Computed values

According to r2SCAN, Zn substituting for N in AgBC4N4 (space group P-43m) (1 in 16) (remark: doubtful) has an energy of substitution of 4.86 eV.
According to r2SCAN, a P-for-C substitution (P<sub>C</sub>) in Mg<sub>2</sub>Rh<sub>6</sub>C (space group Fm-3m, #225) (1 out of 4) has an energy of substitution of -1.25 eV.
According to r2SCAN+D3(BJ)-ATM, a P-for-S substitution (P<sub>S</sub>) (next to 2 In and 1 Sc) in ScInS<sub>3</sub> (space group Cc, #9) (1 out of 18) (remark: doubtful: it includes the strain energy of another functional's geometry) has an energy of substitution of 2.63 eV.
According to WC, a Cu-for-Rh substitution (Cu<sub>Rh</sub>) (13-fold site) in MoRh<sub>3</sub>Al<sub>2</sub> (space group P4/mmm, #123) (1 out of 12) (remark: doubtful: it includes the strain energy of another functional's geometry) has an energy of substitution of 1.47 eV.
According to r2SCAN+rVV10, an Ag-for-Cd substitution (Ag<sub>Cd</sub>) (next to 1 Se and 3 Te) in Cd<sub>2</sub>Hg<sub>2</sub>SeTe<sub>3</sub> (space group Pm, #6) (1 out of 8) (remark: doubtful: it includes the strain energy of another functional's geometry) has an energy of substitution of 1.45 eV.
According to PBEsol, a Li-for-Ga substitution (Li<sub>Ga</sub>) in chalcopyrite AgGaTe<sub>2</sub> (1 out of 8) has an energy of substitution of 0.18 eV.
At the rev-vdW-DF2 level, I substituting for Cl in BaVO3Cl (space group Pnma) (1 in 8) (remark: doubtful: it includes the strain energy of another functional's geometry) shows an energy of substitution of 1.57 eV.
At the HSE06 level, an In_Si center in tetragonal BeAg2SiTe4 (space group I-4) (1 out of 4) shows an energy of substitution of -0.03 eV.
According to HSE06, Ti substituting for Al (site 2 of 2) in CaAl2O4 (space group P21/m) (1 in 16) has an energy of substitution of 0.95 eV.
At the PBEsol level, a Ga-for-Sn substitution (Ga<sub>Sn</sub>) in SnSi<sub>3</sub>CGe<sub>3</sub> (space group R3m, #160) (1 out of 4) shows an energy of substitution of 0.02 eV.
According to r2SCAN+SOC, a Sb-for-Ge substitution (Sb<sub>Ge</sub>) (6-fold site) in BaGe<sub>7</sub>P<sub>12</sub> (space group R-3, #148) (1 out of 14) has an energy of substitution of 0.76 eV.
At the SOGGA level, a Bi-for-Sb substitution (Bi<sub>Sb</sub>) (site 4 of 5) in In<sub>7</sub>PAsSb<sub>5</sub> (space group P1, #1) (1 out of 10) (remark: doubtful: it includes the strain energy of another functional's geometry) shows an energy of substitution of 0.31 eV.